Simulation summary

With HSE, we obtain for a (11-20)-oriented MgCdZn2Te4 surface (R3m) (slab thickness = 8.8 Å) a surface formation energy of 0.3 J/m².
With DFT-LDA, we obtain for MnAuCuAl (F-43m) a magnetic moment per atom of 0.9 μB/atom.